First-principles data

r2SCAN+SOC gives SrCa₂Zn₃ (P4/mmm) a near-Fermi-level density of states (DOS, window half-width ≈ 0.2 eV) of 0.675 states/eV per atom. DFT (PBEsol) predicts that LaAuCo2 (R3m) has a near-Fermi-level density of states (DOS, window half-width ≈ 0.2 eV) of 0.683 states/eV per atom, an average v_F of 2.589 10⁵ m/s, a spin polarisation of the electronic states near the Fermi level of -31.10 %, a G_H of 33.22 GPa, an E_Hill of 89.83 GPa and a C11 of 166.6 GPa. hybrid DFT (HSE06) gives InAuSb₂ (P4̄m2) a near-Fermi-level density of states (DOS, window half-width ≈ 0.2 eV) of 0.395 states/eV per atom, a C11 of 91.98 GPa, a C12 of 33.42 GPa, a C13 of 43.10 GPa, a C33 of 51.93 GPa and a C44 of -2.59 GPa. DFT (r2SCAN) gives TaSi₂C₃ (Imm2) a near-Fermi-level density of states (DOS, window half-width ≈ 0.2 eV) of 0.325 states/eV per atom. DFT (LDA) gives Ni₃InSn₂ (P6/mmm) (biaxially strained by +3% in the (0001) plane, cell otherwise fixed) a near-Fermi-level density of states (DOS, window half-width ≈ 0.2 eV) of 0.393 states/eV per atom. DFT (PBEsol) predicts that Mo₅RuAgAl (Pmm2) has a near-Fermi-level density of states (DOS, window half-width ≈ 0.2 eV) of 0.630 states/eV per atom, a G_H of 104.5 GPa, an E_Hill of 274.6 GPa, a Poisson's ratio (Hill) of 0.313, a polycrystalline longitudinal sound velocity of 6.229 km/s and a speed of sound (shear waves, polycrystal) of 3.248 km/s. N12 predicts that MgLaPt₂P₂ (P3̄m1) (constrained to the MgLaNi₂P₂ lattice) has a near-Fermi-level density of states (DOS, window half-width ≈ 0.2 eV) of 0.372 states/eV per atom. WC predicts that Hf₂Ge (I4/mcm) has a near-Fermi-level density of states (DOS, window half-width ≈ 0.2 eV) of 0.391 states/eV per atom.